{"formula": "trigonal TaNbInSi", "sg": "P-3m1, no. 164", "xc": "r2SCAN meta-GGA", "lowest zone-center optical phonon frequency (negative if imaginary) [1/cm]": 73.70}
{"formula": "trigonal ZnSiS", "sg": "P3m1, no. 156", "xc": "rev-vdW-DF2", "elastic tensor component C13 [GPa]": 45.84, "elastic tensor component C33 [GPa]": 133.9, "elastic tensor component C44 [GPa]": 19.88, "Poisson's ratio (Voigt–Reuss–Hill average)": 0.338}
{"formula": "trigonal Pt2In3", "sg": "P-3m1, no. 164", "case": "-2% [11-20] uniaxial strain", "xc": "r2SCAN meta-GGA", "remark": "doubtful", "strain-induced change in total energy [meV per atom]": 2.290}
{"formula": "Na2TlCl5", "sg": "I4mm", "xc": "r2SCAN meta-GGA", "remark": "doubtful", "reciprocal of the direction-averaged inverse hole effective mass [m₀]": 4.562}
{"formula": "cubic Ga4P3N", "sg": "Pm-3m, no. 221", "xc": "GFN1-xTB (tight binding)", "G_Hill [GPa]": 41.31, "polycrystalline Young's modulus (Hill) [GPa]": 106.7, "elastic tensor component C11 [GPa]": 165.2, "elastic tensor component C12 [GPa]": 45.25, "elastic tensor component C44 [GPa]": 32.05, "Poisson's ratio (Voigt–Reuss–Hill average)": 0.291}
{"formula": "orthorhombic SrPtS2O", "sg": "Cmcm, no. 63", "xc": "HISS+SOC", "calculated Eg [eV]": 1.90}
{"formula": "trigonal Cr2Ga2Se5", "sg": "P-3m1, no. 164", "xc": "r2SCAN+rVV10", "bulk elastic modulus [GPa]": 43}
{"formula": "cubic TiIrCu4", "sg": "F-43m, no. 216", "xc": "PET-OMAD-S (machine-learned potential)", "G_Hill [GPa]": 69.42, "polycrystalline Young's modulus (Hill) [GPa]": 186.1, "elastic tensor component C11 [GPa]": 303.0, "elastic tensor component C12 [GPa]": 139.4, "elastic tensor component C44 [GPa]": 62.18, "Poisson's ratio (Voigt–Reuss–Hill average)": 0.340}